Simulation summary

According to HSE06, SrGaSb [Pnma] has a computed band gap of 0.00 eV. According to r²SCAN, neutral v$_{\mathrm{S}}$ in Ca$_3$STe$_2$ [P6$_3$/mmc] (36-atom supercell, elemental reference states) has a formation energy of 5.32 eV. According to HISS, NiZn$_6$ [Cmcm] has a density of states within about 0.4 eV of the Fermi level of 0.195 states/eV per atom. At the GGA-PBEsol level, Ni3B [Cmcm] shows a density of states within about 0.2 eV of the Fermi level of 0.670 states/eV per atom, a shear modulus (Hill average) of 73.50 GPa, a Young's modulus (Hill average) of 200.5 GPa, a Poisson's ratio (Hill average) of 0.364, a longitudinal speed of sound in a polycrystal of 6.349 km/s and a transverse speed of sound in a polycrystal of 2.933 km/s.